DFT results

Crystal	Space group	Functional	Remark	Result
MgYScPd3	I4/mmm, no. 139	r²SCAN	-	D_calc 7.158 g/cc; avg. NN distance r_NN 2.862 Å; lattice parameter along the a axis 4.752 Å; cell length c 19.62 Å; mean bond length at the Sc site for 14-fold coordination 3.101 Å; mean bond length at the Y site for 14-fold coordination 3.105 Å
PbSn2HgTe4	P2/m, no. 10	SCAN	doubtful: it includes the strain energy of another functional's geometry	E_f -0.2 eV per atom